First-principles data

* amorphous Ga-Zn-O with Ga:Zn = 5:1, H atom (neighbours Ga at 1.55 Å (which has 3 O), Ga at 2.13 Å (3 O); nearest O at 2.69 and 2.76 Å) at an O vacancy holding one H (charge -1; as H on metal; the missing O was bonded to 3 Ga; nearest metals Ga at 1.6 Å, Ga at 2.1 Å, Ga at 2.2 Å, Zn at 3.2 Å and Ga at 3.6 Å): LAK on r2SCAN geometries (remark: such values missed their lab check, which had only other elements; a learned potential made the glass; metals trap two of the electrons) C_Q(²H) 0.087 MHz, asymmetry ηQ of the quadrupole coupling tensor 0.10
* SiH3Cl* → SiH3* + Cl* on the Si-terminated TaSi2(10-12) surface with 3.9 N(CH3)2/nm² preadsorbed, 1.53 nm² surface supercell: r2SCAN+rVV10//rev-vdW-DF2 (remark: the same calculation in rev-vdW-DF2 missed its lab check on clean surfaces' barriers; the layer rearranges into a higher form than its reference, and a lower one may exist) saddle-point energy with respect to the gaseous reactant 0.64 eV
* Ni3Si [Pm-3m], W migration by the vacancy mechanism, on Ni's site, paired with a vacancy of Ni, rich limits set by the pure elements or spontaneous vacancies, ignoring other compounds: PBEsol on r2SCAN geometries (remark: the same calculation in r2SCAN missed its lab check; an upper bound; diffusion in real samples may be far faster) activation energy of diffusion with equilibrium vacancies, Ni-rich 2.45 eV, activation energy of diffusion with equilibrium vacancies, Si-rich 1.75 eV
* N2H4 on the methylcyclopentadienyl-modified Rh(111) slab (initial MeCp surface density 1.9 per nm²), 1.57 nm² surface supercell: rev-vdW-DF2 (remark: this method missed its lab check on clean surfaces) Ead (negative = bound) -1.15 eV
* 4H-SiC(000-1):H (1 ML H on the top C layer) after substitution of 12.2 H nm⁻² by Br, removal of one surface atom as SiBr(g), surface unit cell of 0.98 nm²: r2SCAN+rVV10 (remark: not checked against measurements; a rebuilt layer, which a real surface needn't reach; an upper bound; on the hexagonally stacked one of this polytype's two terraces) removal energy at the easiest site found, with any ligands taken from the surface 4.99 eV
* reaction Pt(CH3)3(Cp)* → Pt(cyclo[CCHCHCHCH])(CH3)3* + H* on Si-terminated PtSi(011) (axes b < a < c) precovered with 17.7 Pt per nm², 1.58 nm² surface supercell: harmonic transition-state theory on r2SCAN+rVV10//rev-vdW-DF2 (remark: the same calculation in rev-vdW-DF2 missed its lab check on clean surfaces' barriers; an adsorbed state may be short-lived; the surface itself rearranges; may be too fast, as any rise to the separated fragments isn't counted) log10 of the forward rate constant in s⁻¹ at 200 °C 4.2, log10 of the forward rate constant in s⁻¹ at 300 °C 5.9, log10 of the forward rate constant in s⁻¹ at 400 °C 7.0
* Zr [P63/mmc, #194], vacancy-mediated manganese diffusion, substitutional on the Zr site, paired with V_Zr: DFT-r2SCAN Mn magnetic moment at the saddle point 4.10 Bohr magnetons, relaxation volume at the saddle point -14.8 Å^3, closest Mn-Zr contact in the saddle-point configuration 2.73 Å
* H3PO4-assisted aqueous reaction of H2O with the ring cluster SiF2NH(SiH2NH)2 (a model of silicon nitride) that breaks the Si–N bond of SiF2-NH, 3 added explicit waters, c(etchant) = 1 mol/L, along the associative path: ωB97M-V/C-PCM//B3LYP-D4 (remark: this method missed its lab check; ωB97M-V's Si-N barriers are far below those from measured etch rates) maximum Gibbs energy rise from the reactants or any minimum to a later transition state at 25 °C 85.4 kJ mol⁻¹, log10 of the pseudo-first-order Eyring rate constant per bond in s⁻¹ at 25 °C and 1 mol/L etchant -2.2
* slab model of the orthorhombic Pca21 ZrO2 (011) surface (free-standing, 8 cation layers), polar axis along c, 1×2 supercell, 1 O²⁻ transferred from the negative to the positive surface per 76 Å²: one-shot HSE06 on r2SCAN+rVV10 orbitals and geometries (remark: not checked against measurements; the bare film is only metastable) energy of the modified slab minus that of the bare slab, per pair of charges added to the faces -1.010 eV, change in ionization potential relative to the bare film (from the bulk VBM, averaged over both surfaces) 0.20 eV
* diamond cubic Si [Fd-3m], In on Si's site next to interstitial Ni, charge 0, spin 1/2, about Cs symmetry, nucleus: Si with 3 Si at 2.33 to 2.35 Å, 1 Ni at 2.35 Å and 1 In at 2.68 Å, 2.35 Å from the atom with the most spin, mean of 2 alike: DFT-HSE06 (remark: the isotropic part lacks core polarization) smallest-magnitude principal value of the ²⁹Si hyperfine tensor 4.61 MHz, median-magnitude eigenvalue of A(²⁹Si) 7.43 MHz, largest-magnitude principal value of the ²⁹Si hyperfine tensor -29.3 MHz
* wurtzite GaN co-doped with Li (2.08% of cation sites) and Ti (4.17% of cation sites), σ = 0, single SQS configuration, Ga45Ti2LiN48: HSE06 on r2SCAN+rVV10 geometries (remark: this method missed its lab check) calculated band gap Eg (counting any defect levels) 2.91 eV
* O on Te's site beside O on Te's site in the same plane in free-standing monolayer 2H-MoTe2: DFT-HSE06 (remark: may be a broken-symmetry spin state; such sites, shapes and spins missed their lab check) total spin magnetization for charge state -1 1 Bohr magnetons